Computed values

At the r²SCAN+rVV10 level, the reaction SiHCl3(g) + H* → SiHCl2* + HCl(g) (exchange with a surface group; the two bonds swap partners) at a surface Si atom at a step's edge on H/Si(001)-(2×1) with unrebonded SB-type steps (surface supercell of 4.73 nm²) shows a Si-Si internuclear distance across the new bond in the optimized product structure of 2.36 Å. At the r²SCAN+rVV10 level, the reaction SiH3CH3(g) → SiH2CH3* + H* (dissociative adsorption) at two neighbouring atoms of a step's edge (bare Si and bare Si) on 4H-SiC(000$\bar{1}$) with bilayer-height steps and H termination away from the reaction site (surface supercell of 2.62 nm²) shows a Si-Si internuclear distance across the new bond in the optimized product structure of 2.39 Å and a H-Si bond length of the newly formed bond in the product of 1.49 Å. According to r²SCAN+rVV10, the reaction Si-H* + SiH(NMe2)3 → Si-SiH(NMe2)2* + HNMe2 (ligand exchange on a hydrogen-ended surface) on Si0.5Ge0.5(100)-(2×1), with one H on each dimer atom (1.22 nm² cell) (remark: one random arrangement of the alloy) has a Si-Si internuclear distance across the new bond in the optimized product structure of 2.35 Å. According to r²SCAN+rVV10, the reaction SiH2(g) + H* → SiH3* (insertion in a surface bond) at a surface Si atom on Si$_{0.75}$Ge$_{0.25}$(001)-2×1 with H surface coverage, in-plane lattice constant fixed to that of Si (ε = −1.0%) (surface supercell of 2.36 nm²) (remark: one random arrangement of the alloy) has a Si-Si internuclear distance across the new bond in the optimized product structure of 2.33 Å and a Si-H bond length of the newly formed bond in the product of 1.49 Å.